Simulation summary

LaCuNiGe₂ (I-4m2, tetragonal)
functional: PBEsol
589 nm reflectivity: 44.56 %
real refractive index (589 nm): 2.985
Im(ñ) at 589 nm: 2.379
real refractive index (193 nm): 1.624
Im(ñ) at 193 nm: 2.426

UFe₂In (Fm-3m, cubic)
functional: LDA
formation energy from the elements: 0.10 eV atom⁻¹

GaB₃NPAs₂ (Cm, monoclinic)
functional: PBEsol
electron effective mass: 0.54 m_0

C₆H₄BCl₃N₂S (C2/m, monoclinic)
functional: r²SCAN+D3(BJ)+SOC
remark: doubtful
electron effective mass: 4.83 m_0

AuAlSnSe4 (I-4)
functional: EV93
calculated direct band gap: 1.163 eV

MgCuZn2Se4 (I-42m)
functional: PET-OMat-S (machine-learned potential)
C44: 22.06 GPa
Hill-averaged Poisson ratio: 0.368
speed of sound (longitudinal, polycrystalline): 3.981 km/s
transverse elastic wave velocity in the polycrystal: 1.820 km/s
θD from the mean sound velocity: 212.6 K

C₁₃H₆Se₁₂ (P-1, triclinic)
functional: r²SCAN+D3(BJ)
formation energy from the elements: 0.36 eV atom⁻¹

InAl₂P₂Bi (Imm2, orthorhombic)
functional: WC
average DOS within approximately ±0.2 eV of the Fermi level: 0.040 states/eV per atom

Ti2Mo8AlNi (P-1)
functional: PBEsol
frequency of the lowest Γ-point optical mode (negative values denote imaginary frequencies): 98.97 1/cm

Ba₂Cu₂MnO₂Se₂ (I4/mmm, tetragonal)
functional: r²SCAN
net magnetization: 0.55 μB/atom

Zr₇Mo (P4/mmm, tetragonal)
functional: r²SCAN
volumetric mass density: 6.859 g cm⁻³
mean nearest-neighbour distance: 3.056 Å
lattice constant a: 3.314 Å
unit cell dimension c: 16.19 Å
mean first-shell distance ⟨R⟩ for the Zr site: 3.196 Å

Rh₄CoNiZn₆ (I4/mmm, tetragonal)
functional: PBEsol
formation energy from the elements: -0.28 eV atom⁻¹